When interstitial H near the interface of nitrided SiO2 on 4H-SiC(11-20) (1.5 Å into the 4H-SiC from interface 2, bonded to 1 N at charge +1, bonded to 2 Si at charge -1) is calculated with DFT-r2SCAN (remark: one site in one model; shallow levels aren't counted; its depth differs with its charge), the stable charge state q at EF = EV (4H-SiC) is 1 e and the q(EF = EC), 4H-SiC is -1 e.